First-principles data

With vdW-DF2, we obtain for rhombohedral CaHfS3 (R-3) an orientationally averaged effective hole mass (harmonic average) of 0.635 m_e.

With PBEsol+DMFT, we obtain for tetragonal MgCu2TiSe4 (I-4) a largest screened d-shell local moment in the paramagnetic phase of 0.000 μ_B and a largest instantaneous d-shell magnetic moment of 1.492 μ_B.

Calculations on monoclinic Cr2Fe5Pd3 (P2/m) (+2.25% shear strain between [001] and [010]) with GGA-PBEsol (remark: doubtful) yield an average DOS within approximately ±0.2 eV of the Fermi level of 0.995 states/eV per atom, a spin polarisation of the electronic states near the Fermi level of -20.30 %, a largest atomic spin magnetic moment of 2.857 μ_B, a strain energy of 1.574 meV/atom and a shearing stress of 1.826 GPa.

Calculations on rhombohedral ZrSe2 (R-3m) with vdW-DF3-opt2 yield an atomic volume of 25.9 Å³/atom.